Computed values

When the recoil ejection of GeF from the surface of initially bare Ge(100), with buckled dimers (p(2×2)), then modified (added F: 9.4 per nm²) (kick along the outward normal to the group GeF as a whole, which has 2 Ge-Ge and 2 Ge-F bonds to the surface and whose Ge lies 1.73 Å below the highest atom, 1.28 nm² cell at 0 K, one trajectory after a recoil of 5.927 eV) is calculated with r2SCAN molecular dynamics, the instantaneous restoring force experienced by the GeF moiety at time 15.57 fs is 3.02 eV/Å, the instantaneous restoring force experienced by the GeF moiety at time 32.73 fs is 2.70 eV/Å, the instantaneous restoring force experienced by the GeF moiety at time 52.3 fs is 0.88 eV/Å, the instantaneous restoring force experienced by the GeF moiety at time 75.19 fs is 0.75 eV/Å, the instantaneous restoring force experienced by the GeF moiety at time 98.07 fs is 0.82 eV/Å and the instantaneous restoring force experienced by the GeF moiety at time 120.95 fs is 0.62 eV/Å.